DFT results

When Al$_4$Pd$_2$Ir (space group Cmmm, no. 65) is calculated with r2SCAN meta-GGA, the average DOS within approximately ±0.2 eV of the Fermi level is 0.279 states/eV per atom.
When Sn$_2$InPdBa (space group I4mm, no. 107) is calculated with HSE06 hybrid DFT, the average DOS within approximately ±0.2 eV of the Fermi level is 0.313 states/eV per atom.
When Si$_2$C (space group I$\bar{4}$m2, no. 119) is calculated with WC, the average DOS within approximately ±0.2 eV of the Fermi level is 0.212 states/eV per atom.
We ran HISS on Nb$_2$MoSi$_2$ (space group P4/mbm, no. 127) and found that its average DOS within approximately ±0.2 eV of the Fermi level is 0.394 states/eV per atom.